Calculated properties

Compound  Case  Theory  Remark  Chain tilt angle from the surface normal [degrees]
pristine W(110)  ordered monolayer of the phosphonic acid C12H11O3P (R-PO(OH)2 → RPO3H* + ½ H2, R = biphenyl-4-yl), 3.54 molecules per nm², 1 per cell  rev-vdW-DF2  this kind of calculation missed its lab check; such tilts were far too large  40
pristine Cu(100)  ordered monolayer of the thiol C18H38S (R-SH → RS* + ½ H2, R = octadecyl), 3.94 molecules per nm², 1 per cell  rev-vdW-DF2  this kind of calculation missed its lab check; without the metal adatoms that real thiolates bind; such tilts were far too large  48